Computed values

amorphous InGaZnO4, O atom (bonded to 3 In and 1 Zn; 2.77 Å from the defect) at interstitial H (charge +1; as a hydroxyl; nearest metals In at 2.6 Å, In at 2.6 Å, In at 2.8 Å, Ga at 3.3 Å and In at 3.3 Å) / HSE06 on r2SCAN geometries (remark: such values missed their lab check; a learned potential made the glass) / ¹⁷O quadrupolar coupling constant C_Q: 2.58 MHz